| crystal | symmetry | case | method | remark | result |
|---|---|---|---|---|---|
| Ti2NbMoC4 | R-3m | (11-20) surface, 7.7 Å film | LDA | - | WF 3.9 eV |
| RhPb2 | I4/mcm, #140 | - | PBEsol | - | electronic DOS in a window of about ±0.4 eV centered on the Fermi energy 0.562 states/eV per atom |
| LaY2Ga6 | R-3m, #166 | - | SevenNet-0 (machine-learned potential) | - | average volume per atom 22 Å^3/atom |
| MnPt3 | P6_3/mmc, #194 | (0001) facet, 6.8 Å thick film | PBEsol | - | WF 5.4 eV |
| Ba2Ag3InAl4 | P-4m2, #115 | neutral aluminum vacancy (site 3 of 3), cell size N_atoms = 30 | PBEsol | - | electronic DOS in a window of about ±0.4 eV centered on the Fermi energy 0.563 states/eV per atom |
| MgCd2STe2 | P3m1, #156 | (11-20) facet, 6.6 Å thick film | PBEsol | - | CBM depth below vacuum 3.8 eV |
| Cd2ZnS2Se | R3 | neutral Zn vacancy (next to 4 S), 48-atom cell, from the pure elements | optB86b-vdW | doubtful: it includes the strain energy of another functional's geometry | formation energy E_f 3.7 eV |
| Nb6NiCu | I4/mmm | neutral Cu vacancy, 32-atom cell | SG4 | - | electronic DOS in a window of about ±0.4 eV centered on the Fermi energy 1.009 states/eV per atom |